Simulation summary

rhombohedral In₃Al₂N₄As(11-20) surface (R3m), 7.0 Å thick by r²SCAN+SOC (remark: doubtful: it includes the strain energy of another functional's geometry) => surface energy per unit area 1.0 J/m2
orthorhombic VCr₇Fe (Fmm2) by r2SCAN => volumetric mass density 7.544 g/cm3, mean nearest-neighbour distance 2.435 Å, cell length a 2.855 Å, b 12.04 Å, unit-cell parameter c 12.05 Å, average nearest-neighbor distance around Cr (CN = 8) 2.460 Å
CoAl3 (P-3m1), (10-10) surface, 14.6 Å film by BLYP (remark: doubtful: it includes the strain energy of another functional's geometry) => surface energy per unit area 0.4 J/m2
monoclinic La₄Zr₃ScBi₂Sb₂ (C2) by HSEsol => average DOS within approximately ±0.4 eV of the Fermi level 1.013 states/eV per atom
TiPd8 (I4/mmm) by MACE-MPA-0 (machine-learned potential) => lowest q = 0 optical phonon frequency ν_opt (minus sign if imaginary) 102.5 cm-1
HfZr9Ga6O2 (Amm2), close pair by r²SCAN+SOC (remark: doubtful: it includes the strain energy of another functional's geometry) => pairwise interaction energy ΔE_int (positive = repulsive) -0.003 eV
tetragonal Li₄OBr₂ (I4/mmm) by DD-RSH-CAM => calculated largest energy gap near the Fermi level 7.766 eV, calculated HOMO-LUMO gap 7.766 eV
tetragonal InGa₂AlSb₄ (I-42m), Si on the Al site, substitution level 1/5 by r2SCAN => cell length a 6.260 Å, unit-cell parameter c 12.51 Å, mean distance between the dopant and its 4 nearest neighbours 2.624 Å, change in cell volume per atom 0.545 %